compound, symmetry, system, theory, remark, result, expt.
MgZn2-type TmRu2, -, NM calculation, DFT-r2SCAN, -, shear modulus μ 45 GPa; Young modulus 125 GPa, -
tetragonal SrPd2Al2 (100), "I4/mmm, No. 139", -, DFT-PBEsol, -, surface energy σ 1.09 J/m^2, -
monoclinic As4S5 (110), "P2_1/m, No. 11", -, r2SCAN+rVV10, -, surface energy σ 0.17 J/m^2, -
trigonal Ca2FePdH6, "P-3m1, No. 164", -, "Boltzmann transport with scattering in proportion to the density of states (r2SCAN's bands fitted to HSE06's, with spin-orbit coupling)", -, "S (n-type, 10²¹ cm⁻³, 600 K, 1/τ ∝ DOS) -49 μV/K; thermopower at 600 K for hole doping of 10²¹ cm⁻³ in the DOS scattering model 119 μV/K", -
NbMoO4, P21212, -, r2SCAN+U, -, incompressibility 190 GPa, -
monoclinic PbZrO3, "P2_1/c, No. 14", -, DFT-HSE06, -, computed E_g (direct) 4.20 eV; calculated density 7.03 g/cm³; decomposition energy (negative if stable) 61 meV atom⁻¹, PbZrO3 (Pbam): density = 8.3 g/cm³
monoclinic Li5Zn2Ni3In5O15, "C2, No. 5", -, DFT-r2SCAN, -, incompressibility 145 GPa, -
MgAl2P2S, P63mc, -, DFT-HSE06, -, computed bandgap 2.88 eV, -
orthorhombic Rb2Cu2SiSe4, "Ibam, No. 72", temperature: 300, "Boltzmann equation in PET-MAD, on a structure that the potential relaxed and DFT didn't", -, "direction-averaged lattice thermal conductivity at 300 K from the phonon BTE with a machine-learning interatomic potential 0.58 W/(m K); lattice thermal conductivity along the most conductive direction at 300 K from the Boltzmann transport equation with a machine-learned potential 0.63 W/(m K); lattice contribution to the thermal conductivity at 300 K, minimized over direction (Boltzmann equation, ML interatomic potential) 0.50 W/(m K); κ_L anisotropy (max/min) at 300 K from the phonon BTE with an ML potential 1.25; isotopically pure mean κ_L at 300 K (MLIP, BTE) 0.62 W/(m K); mean ratio of phonon linewidth to phonon frequency at 300 K from the Boltzmann equation with MLIP force constants 7.16 %", -
tetragonal CuZn2Au3Si2Te8 (110), "P-4, No. 81", -, DFT-r2SCAN, may be polar, surface energy σ 0.27 J/m^2, -
monoclinic Ta4O7F5, "C2/m, No. 12", -, DFT-r2SCAN, -, formation enthalpy -3.25 eV per atom, -
orthorhombic PbGe3O8, "Cmmm, No. 65", "bands: hse06, direction: fastest, kelvin: 300, field: 300, length: 50", ensemble Monte Carlo (on r2SCAN's valleys corrected by HSE06), -, peak electron drift velocity 2.95 10⁷ cm/s; field E at which electron v_d reaches 90% of v_max 210 kV/cm; field E_peak of maximum electron drift velocity 300 kV/cm; percentage fall in electron velocity from its maximum on doubling the field 31 %; electron drift velocity v_d at E = 300 kV/cm 2.95 10⁷ cm/s; mean electron energy ⟨E⟩ (F = 300 kV/cm) 0.596 eV, -
cubic NaBa3Pd3Si20, "Pm-3n, No. 223", -, DFT-r2SCAN, -, calculated density 3.97 g/cm³; decomposition energy (negative if stable) 26 meV atom⁻¹; E_coh 4.45 eV per atom; electronic density of states at the Fermi level N(E_F) 0.48 per eV per atom, -
rhombohedral AgSe, "R-3m, No. 166", -, r2SCAN+D4, -, magnetic moment 0.00 μ_B/atom, -
trigonal PbS2, "P-3m1, No. 164", -, r2SCAN+rVV10, -, shear modulus μ 15 GPa; Young modulus 39 GPa, -
SrOs3RhB4, P2, (001) surface, DFT-r2SCAN, -, surface energy σ 1.96 J/m^2, -
orthorhombic Pb5Bi3, "Cmmm, No. 65", -, "r2SCAN+rVV10, from the Fermi surface", -, mean free-carrier plasma frequency ω_pl 6.85 eV, -
monoclinic ordered Ga0.5Al1.5O3, "Cm, No. 8", "temperature: 300, grain: 20", Boltzmann equation in r2SCAN, -, mean κ_lat at T = 300 K obtained by solving the phonon Boltzmann equation with r2SCAN force constants 21.90 W/(m K); lowest principal lattice thermal conductivity at 300 K from the phonon Boltzmann equation with r2SCAN force constants 16.13 W/(m K); max-to-min anisotropy ratio of the phonon thermal conductivity at 300 K from r²SCAN BTE calculations 1.81; r2SCAN BTE mode-averaged phonon linewidth normalized by frequency at 300 K 0.98 %; fractional contribution of intermode tunnelling to κ_ph at T = 300 K from the phonon Boltzmann equation in r2SCAN 1.66 %; mean phonon thermal conductivity κ_ph at 300 K and 20 nm grain size calculated with the r2SCAN functional 7.5 W/(m K), -
wurtzite MnSe, -, -, DFT-r2SCAN, without scattering by spins, "BTE-calculated LTC along the a axis at 300 K using r2SCAN 8.87 W/(m K); lattice contribution to the thermal conductivity along b at 300 K (Boltzmann transport, r2SCAN meta-GGA) 8.87 W/(m K); κ_L along c at 300 K (r2SCAN-BTE) 10.28 W/(m K); mean κ_lat at 300 K with no phonon–isotope scattering (r2SCAN phonon BTE) 9.48 W/(m K); maximum directional lattice thermal conductivity at 300 K from the Boltzmann transport equation with r2SCAN 10.28 W/(m K)", -
cubic Ag2S, "Pn-3m, No. 224", -, r2SCAN+rVV10, -, magnetic moment 0.00 μ_B/atom, -
hexagonal Na2MgSi, "P6_3/mmc, No. 194", "temperature: 600, bands: hse06, carriers: holes, doping: 19", phonons at Γ and the response to a field (r2SCAN+rVV10), -, zero-frequency dielectric constant ε(0) given to AMSET 19.3; effective energy of the polar optical phonons 31 meV, -
orthorhombic CsCuO (100), "Pnma, No. 62", -, r2SCAN+U, -, VBM depth below vacuum 2.04 eV, -
orthorhombic Ac2Te3S2, "Cmcm, No. 63", -, DFT-r2SCAN, -, magnetic moment 0.00 μ_B/atom, -
monoclinic NaAgGeS3, "Cc, No. 9", -, DFT-r2SCAN, -, magnetic moment 0.00 μ_B/atom, -
MoGaGe2, P42/mnm, -, DFT-r2SCAN, -, computed bandgap 0.00 eV, -
orthorhombic MgZr2O5, "Cmcm, No. 63", -, DD-RSH-CAM with spin-orbit coupling, -, computed bandgap 7.77 eV, -
monoclinic Mn3RhPd2 (310), "C2/m, No. 12", -, DFT-r2SCAN, -, work function φ 4.50 eV, -
wurtzite CdS, -, -, DFT-HSE06, -, computed E_g (direct) 2.23 eV, band gap = 2.42 eV (bulk)
monoclinic SiTeSe, "P2_1/c, No. 14", -, DFT-HSE06, -, computed bandgap 2.14 eV, -
tetragonal Na5Nd4Ge4O16F, "I-4, No. 82", -, DFT-r2SCAN, -, formation enthalpy -2.63 eV per atom, -
rhombohedral AcNpO4, "R-3m, No. 166", -, r2SCAN+U, the magnetic order is undecided, magnetic moment 0.33 μ_B/atom, -
monoclinic LiBaGa3N4, "P2/m, No. 10", -, DFT-r2SCAN, -, magnetic moment 0.00 μ_B/atom, -